Simulation summary

Compound & System & Method & Distance between the magnesium solute and its closest iridium neighbor [angstrom] & Distance between the magnesium solute and its closest aluminum neighbor [angstrom] & Bader charge of solute Mg [e] & V_Voronoi of the Mg solute [Å³] \\
\hline
magnesium atom replacing aluminum at the Σ3 [1-10](111) symmetric tilt grain boundary in IrAl of CsCl type & ground-state solute position, one solute per 0.62 nm² of boundary & r2SCAN meta-GGA & 2.81 & 3.12 & 1.64 & 17.8 \\